Computed values

Ta2Ti3N5 (P-6m2) by r2SCAN+D3(BJ)-ATM -> mean atomic volume 10.1 Å³/atom
cubic Bi2Ir (Fm-3m, No. 225) by OFR2 -> mean atomic volume 24.6 Å³/atom